First-principles data

1. interstitial O in amorphous In-Zn-O with an In/Zn atomic ratio of 5/1, site where the 0 charge state forms a peroxide anion, one O coordinated to three In at 2.19, 2.20 and 2.64 Å, the other to two In at 2.13 and 2.29 Å: HSE06 (relaxed in HSE06) (remark: a learned potential made the glass; not checked against measurements, and a related check on crystals missed; one site in one model) (-/2-) charge transition level below the CBM 0.60 eV, (-/2-) charge transition level above the VBM 1.40 eV
2. gas-phase reaction HfCl3(NH2) → HfCl3 + NH2: a collision-limit estimate on r²SCAN-D4//PBE0-D3(BJ) (remark: not checked against measurements) log10 of the upper limit to the high-pressure-limit rate constant (s⁻¹) at 200 °C -30.3, log10 of the upper limit to the high-pressure-limit rate constant (s⁻¹) at 300 °C -22.1, log10 of the upper limit to the high-pressure-limit rate constant (s⁻¹) at 400 °C -16.3
3. gaseous InMe2(SMe)⁻, doublet, anion of: (methanethiolato)dimethylindium: ωB97X-D3(BJ) In–C distance (center to ligand) 2.213 Å, d(In–S) 2.517 Å, angle C-In-C 112 degrees, C–In–S valence angle 104 degrees
4. ClF3/Ru(0001), clean surface, coverage 0.99 per nm², reacted: split into Cl (on Ru) and 3 × F (on Ru), 3 Cl-F bonds opened: vdW-DF2 (remark: the same calculation in r2SCAN+rVV10 missed its lab check) E_ads for reactive adsorption from the gas phase (negative if exothermic) -9.45 eV
5. H-terminated Si(100)-(2×1), one H per surface dimer atom, MoCl5 adsorbed on a full inhibitor layer of butylphosphonic acid (bound by BuPO3H2 + H* → PC4H10O3* + H2; 5.1 per nm²), 1.18 nm² supercell, gas pressure 10 Pa: transition-state theory on rev-vdW-DF2//r²SCAN+rVV10 (remark: not checked against measurements; with estimated vibrations) log10 of the equilibrium site occupancy (fraction of sites) by the intact molecule at 400 °C, neglecting reactions -8.4
6. Si-terminated NbSi2(10-12) with one Nb atom 3.3 Å below the surface replaced by N, N shifts off the site during geometry optimization: rev-vdW-DF2 height of the nitrogen atom over the uppermost atoms of the pristine surface -2.52 Å, distance of N from the ideal lattice position 1.41 Å, distance from the nitrogen atom to its nearest silicon neighbor 1.81 Å, partial charge on N from Bader analysis -2.11 e, maximum relaxation distance of any host atom 0.81 Å
7. SiH2Cl2 on (010)-oriented NiSi with a mixed Ni/Si terminating layer (crystal axes chosen so that b < a < c): detailed balance with unit sticking on optB88-vdW//rev-vdW-DF2 (remark: the same calculation in rev-vdW-DF2 missed its lab check on binding energies) lg(k_des/s⁻¹) at T = 200 °C 8.0, lg(k_des/s⁻¹) at T = 300 °C 9.5, lg(k_des/s⁻¹) at T = 400 °C 10.5
8. monoclinic zirconium oxide [P2_1/c], interstitial K (K(i)): HSE06 closest potassium–oxygen distance, charge state +1 2.23 Å, closest potassium–oxygen distance, charge state 0 2.25 Å
9. one Ta atom on unsupported 1T-PtSe2 monolayer with one missing Pt atom: rev-vdW-DF2 on r²SCAN+rVV10 geometries (remark: the same calculation in r2SCAN+rVV10 missed its lab check; the atom pulls one of the sheet's from its place; a much deeper state that heals the lattice may be missing) Eb at the lowest-energy site, relative to the free atom (positive = bound) 11.63 eV
10. loss of one F atom from adsorbed SiCl2F to the surface, forming SiCl2* and F*, on Si-terminated Mo5Si3(110): r²SCAN+rVV10//rev-vdW-DF2 (remark: not checked against measurements) ΔE_rxn (species adsorbed separately) 0.01 eV
11. wurtzite AlN with Ga on 16.7% of the cation sites and La on 16.7% of the cation sites, stress-free, one quasi-random Al32Ga8La8N48 cell: HSE06 (remark: the same calculation in r2SCAN+rVV10 missed its lab check) basal-plane high-frequency permittivity ε∞,11, 3 ∥ c 5.10, εzz^∞ (z ∥ c) 5.16
12. the reaction COH* → CO* + H* on Mo(111): harmonic transition-state theory on optB88-vdW//rev-vdW-DF2 (remark: the same calculation in rev-vdW-DF2 missed its lab check on barriers) log10 of the forward rate constant in s⁻¹ at 200 °C 10.6, log10 of the forward rate constant in s⁻¹ at 300 °C 11.1, log10 of the forward rate constant in s⁻¹ at 400 °C 11.4, log₁₀(k_−1/s⁻¹), reverse step, per site with θ = 1 for each reacting adsorbate, T = 300 °C 1.0